Simulation summary

Ga4AlAsP4 (Imm2) | PBEsol (remark: doubtful) | average electron effective mass 0.32 mₑ
Sn3Ge3Se2Te4 (Cm, monoclinic) | AK13 (remark: doubtful) | average electron effective mass 0.18 mₑ